DFT results

With r2SCAN, we obtain for TaLaSr2O6 (P2_1/c) a quadrupole coupling size (La) of 27.5 MHz, a highest NQR line (La) of 5.62 MHz, a field gradient Vzz (Ta) of 5.30 ×10²¹ V/m², a field gradient's asymmetry (Ta) of 0.75, a quadrupole coupling size (Ta) of 406 MHz and a highest NQR line (Ta) of 81.8 MHz.
With r2SCAN+rVV10, we obtain for CuNaKBr3 (P2_1/m) a quadrupole coupling size (Na) of 0.415 MHz, a highest NQR line (Na) of 0.211 MHz, a field gradient Vzz (Cu) of -1.96 ×10²¹ V/m², a field gradient's asymmetry (Cu) of 0.36, a quadrupole coupling size (Cu) of 10.4 MHz and a highest NQR line (Cu) of 5.32 MHz.
Calculations on SnBi2K2S6 (C2/m) with r2SCAN+rVV10 yield a quadrupole coupling size (Bi) of 50.8 MHz, a highest NQR line (Bi) of 8.18 MHz, a field gradient Vzz (Sn) of -5.74 ×10²¹ V/m² and a field gradient's asymmetry (Sn) of 0.09.
Calculations on TaInS2 (P6_3/mmc) with r2SCAN+rVV10 yield a quadrupole coupling size (Ta) of 647 MHz, a highest NQR line (Ta) of 139 MHz, a field gradient Vzz (S) of -0.49 ×10²¹ V/m², a field gradient's asymmetry (S) of 0.00, a quadrupole coupling size (S) of 0.825 MHz and a highest NQR line (S) of 0.413 MHz.
Calculations on Ba2Zn4InSn3 (P-4m2) with r2SCAN yield a quadrupole coupling size (In) of 279 MHz and a highest NQR line (In) of 46.6 MHz.
Calculations on PaLi2Rb2Te4 (C2/m) with r2SCAN+rVV10 yield a quadrupole coupling size (Li) of 0.029 MHz and a highest NQR line (Li) of 0.015 MHz.
With r2SCAN, we obtain for MnBaLi3N3 (R-3) a quadrupole coupling size (Ba) of 75.6 MHz, a highest NQR line (Ba) of 37.8 MHz, a field gradient Vzz (Mn) of 1.63 ×10²¹ V/m², a field gradient's asymmetry (Mn) of 0.00, a quadrupole coupling size (Mn) of 13.0 MHz and a highest NQR line (Mn) of 3.91 MHz.
With r2SCAN, we obtain for VNa3OS3 (Pnma) a quadrupole coupling size (O) of 0.237 MHz and a highest NQR line (O) of 0.068 MHz.
With r2SCAN, we obtain for MgLiAsO4 (Pnma) a quadrupole coupling size (Mg) of 4.65 MHz, a highest NQR line (Mg) of 1.39 MHz, a field gradient Vzz (As) of -3.17 ×10²¹ V/m², a field gradient's asymmetry (As) of 0.70, a quadrupole coupling size (As) of 23.8 MHz and a highest NQR line (As) of 12.8 MHz.
With r2SCAN, we obtain for AlNi9V2 (P4/mmm) a quadrupole coupling size (Al) of 0.201 MHz and a highest NQR line (Al) of 0.060 MHz.
Calculations on AlNi5Sc2B2 (P4/mbm) with r2SCAN yield a quadrupole coupling size (Al) of 3.39 MHz, a highest NQR line (Al) of 1.02 MHz, a field gradient Vzz (B) of -0.24 ×10²¹ V/m², a field gradient's asymmetry (B) of 0.77, a quadrupole coupling size (B) of 0.240 MHz and a highest NQR line (B) of 0.131 MHz.
With r2SCAN, we obtain for Rh5MnSc2B2 (P4/mbm) a quadrupole coupling size (Mn) of 1.59 MHz, a highest NQR line (Mn) of 0.478 MHz, a field gradient Vzz (B) of 0.29 ×10²¹ V/m², a field gradient's asymmetry (B) of 0.45, a quadrupole coupling size (B) of 0.288 MHz and a highest NQR line (B) of 0.149 MHz.